First-principles data

Q: What does r2SCAN+U and HSE06 give for double perovskite Mn2FeSbO6?
A: The strongest infrared line is 391 cm-1, the strongest infrared line's intensity is 1095 km/mol, the total infrared intensity is 8644 km/mol and the highest polar longitudinal frequency is 734 cm-1.

Q: What does r2SCAN+U and HSE06 give for rhombohedral Sc2HfVO6 (R3, #146)?
A: The strongest infrared line is 418 cm-1, the strongest infrared line's intensity is 2729 km/mol, the total infrared intensity is 9909 km/mol and the highest polar longitudinal frequency is 711 cm-1.

Task: estimate the r2SCAN+U+rVV10 and HSE06 result for cubic C3H3LiMnO6 (P213, #198).
Answer: strongest infrared line 1607 cm-1, strongest infrared line's intensity 2399 km/mol, total infrared intensity 7026 km/mol and highest polar longitudinal frequency 2920 cm-1

Q: What does r2SCAN+rVV10 and r2SCAN give for antifluorite Rb2O (Fm-3m)?
A: The strongest infrared line is 190 cm-1, the strongest infrared line's intensity is 902 km/mol, the total infrared intensity is 902 km/mol and the highest polar longitudinal frequency is 314 cm-1.

Q: What does r2SCAN+rVV10 and HSE06 give for tetragonal KMnBi (P4/nmm, #129)?
A: The strongest infrared line is 151 cm-1, the strongest infrared line's intensity is 151 km/mol, the total infrared intensity is 250 km/mol and the highest polar longitudinal frequency is 184 cm-1.

Q: What does r2SCAN meta-GGA give for monoclinic Bi4Ti3O12 (bismuth titanate) (Cc, #9)?
A: The strongest infrared line is 244 cm-1, the strongest infrared line's intensity is 3772 km/mol, the total infrared intensity is 29966 km/mol and the highest polar longitudinal frequency is 876 cm-1.

Task: estimate the r2SCAN+U and HSE06 result for orthorhombic Cs2CoO3 (Cmce, #64).
Answer: strongest infrared line 597 cm-1, strongest infrared line's intensity 933 km/mol, total infrared intensity 2635 km/mol and highest polar longitudinal frequency 726 cm-1

Q: What does r2SCAN meta-GGA give for sulvanite-type copper tantalum selenide?
A: The strongest infrared line is 280 cm-1, the strongest infrared line's intensity is 172 km/mol, the total infrared intensity is 189 km/mol and the highest polar longitudinal frequency is 284 cm-1.

Q: What does r2SCAN meta-GGA give for trigonal Ag2ScInO4 (P-3m1, #164)?
A: The strongest infrared line is 324 cm-1, the strongest infrared line's intensity is 1783 km/mol, the total infrared intensity is 5203 km/mol and the highest polar longitudinal frequency is 671 cm-1.

Q: What does r2SCAN meta-GGA give for orthorhombic Y2Si(PO4)2(P2O7) (P21212, #18)?
A: The strongest infrared line is 1026 cm-1, the strongest infrared line's intensity is 2318 km/mol, the total infrared intensity is 18315 km/mol and the highest polar longitudinal frequency is 1319 cm-1.

Task: estimate the r2SCAN+rVV10 and r2SCAN result for tetragonal Ba2ZrSe4 (I4/mmm, #139).
Answer: strongest infrared line 249 cm-1, strongest infrared line's intensity 1746 km/mol, total infrared intensity 4145 km/mol and highest polar longitudinal frequency 307 cm-1

Q: What does r2SCAN+rVV10 and r2SCAN give for SiS2-type beryllium iodide?
A: The strongest infrared line is 374 cm-1, the strongest infrared line's intensity is 609 km/mol, the total infrared intensity is 998 km/mol and the highest polar longitudinal frequency is 480 cm-1.

Task: estimate the r2SCAN meta-GGA result for RbNbB2O6 (Pmn21).
Answer: strongest infrared line 1323 cm-1, strongest infrared line's intensity 3905 km/mol, total infrared intensity 14113 km/mol and highest polar longitudinal frequency 1529 cm-1

Q: What does r2SCAN meta-GGA give for MgAl2O4 spinel (Fd-3m)?
A: The strongest infrared line is 477 cm-1, the strongest infrared line's intensity is 3705 km/mol, the total infrared intensity is 4882 km/mol and the highest polar longitudinal frequency is 855 cm-1.

Q: What does r2SCAN+rVV10 and r2SCAN give for rhombohedral RbPrS2 (R-3m, #166)?
A: The strongest infrared line is 168 cm-1, the strongest infrared line's intensity is 1236 km/mol, the total infrared intensity is 1522 km/mol and the highest polar longitudinal frequency is 286 cm-1.

Q: What does r2SCAN+rVV10 and r2SCAN give for Ga4Se3S (P63mc)?
A: The strongest infrared line is 271 cm-1, the strongest infrared line's intensity is 537 km/mol, the total infrared intensity is 1365 km/mol and the highest polar longitudinal frequency is 334 cm-1.

Q: What does r2SCAN+rVV10 and r2SCAN give for α-Ce(SO4)2·4H2O?
A: The strongest infrared line is 3289 cm-1, the strongest infrared line's intensity is 11196 km/mol, the total infrared intensity is 35936 km/mol and the highest polar longitudinal frequency is 3473 cm-1.

Task: estimate the r2SCAN meta-GGA result for monoclinic SmSnF7 (P21/c, #14).
Answer: strongest infrared line 562 cm-1, strongest infrared line's intensity 422 km/mol, total infrared intensity 2423 km/mol and highest polar longitudinal frequency 647 cm-1

Task: estimate the r2SCAN meta-GGA result for trigonal BaInAlF6 (P3m1, #156).
Answer: strongest infrared line 577 cm-1, strongest infrared line's intensity 1034 km/mol, total infrared intensity 2897 km/mol and highest polar longitudinal frequency 648 cm-1

Task: estimate the r2SCAN+rVV10 and r2SCAN result for trigonal Ba2CaTe3 (P-3m1, #164).
Answer: strongest infrared line 140 cm-1, strongest infrared line's intensity 500 km/mol, total infrared intensity 1114 km/mol and highest polar longitudinal frequency 200 cm-1

Task: estimate the r2SCAN meta-GGA result for trigonal K2S2O6 (potassium dithionate) (P321, #150).
Answer: strongest infrared line 1234 cm-1, strongest infrared line's intensity 1496 km/mol, total infrared intensity 3502 km/mol and highest polar longitudinal frequency 1286 cm-1

Q: What does PBEsol+U give for triclinic CuMoF6 (P-1, #2)?
A: The strongest infrared line is 522 cm-1, the strongest infrared line's intensity is 786 km/mol, the total infrared intensity is 2770 km/mol and the highest polar longitudinal frequency is 665 cm-1.

Q: What does r2SCAN meta-GGA give for orthorhombic In2TiO5 (indium titanate) (Pnma, #62)?
A: The strongest infrared line is 610 cm-1, the strongest infrared line's intensity is 2389 km/mol, the total infrared intensity is 9716 km/mol and the highest polar longitudinal frequency is 846 cm-1.

Q: What does r2SCAN meta-GGA give for hexagonal Sr4Ta2O9 (P63/m, #176)?
A: The strongest infrared line is 651 cm-1, the strongest infrared line's intensity is 3679 km/mol, the total infrared intensity is 11177 km/mol and the highest polar longitudinal frequency is 802 cm-1.

Task: estimate the r2SCAN meta-GGA result for BiGaTeO6 (P312).
Answer: strongest infrared line 499 cm-1, strongest infrared line's intensity 1987 km/mol, total infrared intensity 8516 km/mol and highest polar longitudinal frequency 724 cm-1

Task: estimate the r2SCAN meta-GGA result for BaCaZnS3 (Cmcm).
Answer: strongest infrared line 203 cm-1, strongest infrared line's intensity 618 km/mol, total infrared intensity 2055 km/mol and highest polar longitudinal frequency 337 cm-1

Task: estimate the r2SCAN meta-GGA result for rhombohedral Sr3ZnPdO6 (R-3c, #167).
Answer: strongest infrared line 568 cm-1, strongest infrared line's intensity 1439 km/mol, total infrared intensity 6300 km/mol and highest polar longitudinal frequency 640 cm-1

Task: estimate the r2SCAN meta-GGA result for tetragonal TbBi2O4Br (P4/mmm, #123).
Answer: strongest infrared line 269 cm-1, strongest infrared line's intensity 4567 km/mol, total infrared intensity 7037 km/mol and highest polar longitudinal frequency 534 cm-1

Q: What does r2SCAN+U and HSE06 give for orthorhombic Rb2CoO3 (Cmce, #64)?
A: The strongest infrared line is 619 cm-1, the strongest infrared line's intensity is 891 km/mol, the total infrared intensity is 2491 km/mol and the highest polar longitudinal frequency is 745 cm-1.

Q: What does PBEsol+U give for monoclinic SrLa2IrO6 (P21/c, #14)?
A: The strongest infrared line is 353 cm-1, the strongest infrared line's intensity is 1111 km/mol, the total infrared intensity is 8615 km/mol and the highest polar longitudinal frequency is 631 cm-1.

Task: estimate the r2SCAN meta-GGA result for MgInAlF6 (P312).
Answer: strongest infrared line 457 cm-1, strongest infrared line's intensity 752 km/mol, total infrared intensity 2828 km/mol and highest polar longitudinal frequency 683 cm-1

Task: estimate the r2SCAN+U and HSE06 result for monoclinic ScInCrF6 (C2, #5).
Answer: strongest infrared line 457 cm-1, strongest infrared line's intensity 620 km/mol, total infrared intensity 2969 km/mol and highest polar longitudinal frequency 570 cm-1